HSEsol run on tetragonal AgAuMg2Ba (space group I4mm), (100) face, 8.9 Å film finished: DOS within ~0.2 eV of EF = 0.498 states/eV per atom
r²SCAN+SOC run on tetragonal Ta2NbV2C5 (space group I4/mmm), (110) face, 6.5 Å film finished: DOS within ~0.2 eV of EF = 0.457 states/eV per atom
r²SCAN run on NbCu2 (space group I4/mmm) finished: DOS within ~0.2 eV of EF = 0.707 states/eV per atom, mean Fermi velocity ⟨vF⟩ = 5.798 10⁵ m/s
LDA run on Zr4N5, thin (100)-oriented layer, about 11 Å thick, with P for the outermost N finished: DOS within ~0.2 eV of EF = 0.164 states/eV per atom
GGA-PBEsol run on trigonal Sc2BaS3 (space group P-3m1) finished: DOS within ~0.2 eV of EF = 0.445 states/eV per atom, shear modulus (VRH average) = 47.00 GPa, isotropic Young's modulus in the Voigt–Reuss–Hill (VRH) scheme = 118.5 GPa, C11 = 134.9 GPa, C12 = 39.12 GPa, C13 = 65.65 GPa
rev-vdW-DF2 run on monoclinic Sn2TiSe6 (space group C2/m), freestanding sheet, 1 layer finished: DOS within ~0.2 eV of EF = 0.254 states/eV per atom
WC run on GaZnMg4, thin (110)-oriented layer, about 12 Å thick, with Si for the outermost Ga (remark: doubtful) finished: DOS within ~0.2 eV of EF = 0.352 states/eV per atom
r²SCAN run on tetragonal Mn2TaHf (space group P4/mmm) finished: DOS within ~0.2 eV of EF = 0.588 states/eV per atom, mean Fermi velocity ⟨vF⟩ = 4.634 10⁵ m/s, spin polarization around the Fermi energy = -50.81 %, largest on-site spin moment = 0.477 μB
r²SCAN run on tetragonal PdCo3 (space group I4/mmm) finished: DOS within ~0.2 eV of EF = 0.679 states/eV per atom, mean Fermi velocity ⟨vF⟩ = 4.227 10⁵ m/s, spin polarization around the Fermi energy = -62.74 %, largest on-site spin moment = 2.084 μB
r²SCAN run on ZrMnPt2 (space group I-4m2), (100) surface, 5.9 Å film finished: DOS within ~0.2 eV of EF = 0.793 states/eV per atom, spin polarization around the Fermi energy = -11.18 %, largest on-site spin moment = 4.084 μB
GGA-PBEsol run on tetragonal Cu4Ni4Rh (space group I4/mmm), (110) face, 10.7 Å film finished: DOS within ~0.2 eV of EF = 1.390 states/eV per atom, spin polarization around the Fermi energy = -39.42 %, largest on-site spin moment = 0.541 μB
r²SCAN run on IrPt4Pd3 (space group I4/mmm) finished: DOS within ~0.2 eV of EF = 1.458 states/eV per atom
MVS run on tetragonal W2Ti (space group I4/mmm), (001) face, 14.2 Å film finished: DOS within ~0.2 eV of EF = 0.998 states/eV per atom
HSE run on tetragonal In3Ti (space group I4/mmm) finished: DOS within ~0.2 eV of EF = 0.378 states/eV per atom, mean Fermi velocity ⟨vF⟩ = 6.136 10⁵ m/s
r²SCAN run on monoclinic Sc5S2 (space group C2/c), (100) face, 14.5 Å film finished: DOS within ~0.2 eV of EF = 0.974 states/eV per atom
GGA-PBEsol run on W3Si4 (space group I4/mmm), (100) surface, 4.8 Å film finished: DOS within ~0.2 eV of EF = 0.680 states/eV per atom
TM run on Cr3N2, (0001) film, about 7 Å thick, with P for the outermost N finished: DOS within ~0.2 eV of EF = 1.105 states/eV per atom
WC run on hexagonal Fe2Mg (space group P6_3/mmc), (10-10) face, 12.4 Å film finished: DOS within ~0.2 eV of EF = 0.932 states/eV per atom, spin polarization around the Fermi energy = -40.05 %, largest on-site spin moment = 2.916 μB
LDA run on monoclinic Au2Pd6Pt (space group C2/m), (100) face, 8.3 Å film finished: DOS within ~0.2 eV of EF = 1.733 states/eV per atom
HSE run on hexagonal ReTaSi (space group P-62m), (10-10) face, 5.9 Å film finished: DOS within ~0.2 eV of EF = 0.540 states/eV per atom
GGA-PBEsol run on MoAs2 (space group Cmc21), (010) surface, 11.7 Å film finished: DOS within ~0.2 eV of EF = 0.342 states/eV per atom
v2-sregTM run on orthorhombic Al2GaPAs2 (space group Immm), (001) face, 5.7 Å film finished: DOS within ~0.2 eV of EF = 0.491 states/eV per atom
HSE run on tetragonal AlTaY (space group P4/nmm), (100) face, 6.1 Å film finished: DOS within ~0.2 eV of EF = 1.024 states/eV per atom
MS-B86bl run on Ti3WAl2C2 (space group P3m1), (11-20) surface, 7.5 Å film finished: DOS within ~0.2 eV of EF = 0.548 states/eV per atom